DFT results

crystal	space group	functional	r2SCAN rms vibrational amplitude of Cu per Cartesian direction at 298 K [angstrom]
CuCd2GaTe4	No. 121	r²SCAN+rVV10, harmonic	0.142